First-principles data

Q: What does GGA-PBEsol give for K$_{2}$AlGaS$_{4}$ [#5]?
A: The lowest Γ-point phonon frequency excluding acoustic modes (imaginary reported as negative) is 38.16 1/cm.

Q: What does r²SCAN give for Ni$_{3}$Cu$_{3}$Ga$_{2}$ [#47]?
A: The volumetric mass density is 9.132 g cm⁻³, the average nearest-neighbor distance is 2.492 Å, the unit-cell parameter a is 3.624 Å, the lattice parameter b is 3.677 Å, the cell length c is 6.908 Å and the Ni-site bond length averaged over the 12 nearest neighbours is 2.531 Å.

Task: estimate the rVV10 result for MgZn2Cl6 [C2/m] (-2.25% biaxial strain in the (001) plane).
Answer: average volume per atom 22 A^3/atom

Task: estimate the PBE+U result for Ba$_{2}$FeGaO$_{5}$ [#46].
Answer: maximum local spin moment 4.220 μ_B